First-principles data

With r2SCAN+U, we obtain for Li7Mn20O40 in P1 a swelling with the Li, against the emptied crystal of 11.7 %, a mean voltage for removing all the Li of 3.23 V, a mean binding energy of the Li of 3.23 eV and an energy above rivals with all the Li removed of -67 meV per atom.
With r2SCAN+U, we obtain for Fe6Li10O32P8V in P1 a swelling with the Li, against the emptied crystal of 4.0 %, a mean voltage for removing all the Li of 4.11 V, a mean binding energy of the Li of 4.11 eV and an energy above rivals with all the Li removed of 174 meV per atom.